We ran HSE06 at r2SCAN's lattice on Zn(Si)-O(i) in diamond cubic Si (Fd-3m) (orthorhombic C_2v center, charge q = 0) and found that its ⟨d(O–Si)⟩ (defect O, 2 neighbors, 64-site cell, 1 k-point) is 1.722 Å.

When Ge(Si)-O(C) in 4H-SiC (4H polytype, 0 charge state, C1 symmetry) is calculated with HSE06 at r2SCAN's lattice, the average O–Si bond length over 2 bonds to the defect O is 1.672 Å.

When Ge(Si)-O(N) in β-Si3N4 (Cs geometry, charge q = -1) is calculated with RPBE at r2SCAN's lattice, the average O–Si bond length over 2 bonds to the defect O is 1.645 Å.